DFT results

Formula & Space group & System & Theory & Remark & Result \\
\hline
cubic diamond (carbon) & - & interstitial carbon paired with interstitial hydrogen, charge 0, Cs symmetry, local vibrational mode: the 7th highest of 7, mostly of atoms other than the defect's H and C & r2SCAN meta-GGA & - & share of the mode's kinetic energy (on a C 1.43 Å from the defect's C) 0.19; share of the mode's kinetic energy (on a nearby C, the higher in share of 2 such) 0.19; share of the mode's kinetic energy (on a C 1.44 Å from the defect's C) 0.18; share of the mode's kinetic energy (on a nearby C, the lower in share of 2 such) 0.12; share of the mode's kinetic energy (on the defect's C) 0.03 \\
the reaction Rh(acac)(cod)* → Rh(acac)* + cod* on Rh(111) precovered with 7.6 O per nm² & - & 1.57 nm² cell, acac: acetylacetonate, cod: 1,5-cyclooctadiene & r2SCAN+rVV10//rev-vdW-DF2 & the same calculation in rev-vdW-DF2 missed its lab check on clean surfaces' barriers; the layer rearranges into a higher form than its reference, and a lower one may exist; the layer has a lower arrangement that the search missed; the search may have missed a lower arrangement of the layer; only an estimate, as no saddle converged; the slab's lower magnetic state isn't used & activation barrier from the adsorbed reactant 1.52 eV \\
transition state of the gas-phase silylation Ir(acac)(cod) + SiHCl3 → Ir(SiCl3)(cod) + Hacac & - & singlet path, step 2 of 2; Hacac: acetylacetone (enol), acac: acetylacetonate, cod: 1,5-cyclooctadiene & ωB97X-D3(BJ) & - & Ir-O distance (bond that the reaction breaks) 2.01 Å; Ir-O Mayer bond order (bond that the reaction breaks) 0.60; H-Si distance (bond that the reaction breaks) 2.62 Å; H-Si Mayer bond order (bond that the reaction breaks) 0.05; Ir-Si distance (bond that the reaction forms) 2.29 Å; Ir-Si Mayer bond order (bond that the reaction forms) 0.94 \\
RuSi (ruthenium monosilicide) & Pm$\bar{3}$m & gallium dopant on a silicon site, element-rich limits at μ$_i$ = μ$_i$(pure element) or where a vacancy formation energy reaches zero, other compounds neglected & optB86b-vdW on r2SCAN geometries & not checked against measurements; may not be converged with the cell's size & solution energy (Ru-rich, Ga from bulk Ga) -0.39 eV; solution energy (Si-rich, Ga from bulk Ga) 0.21 eV \\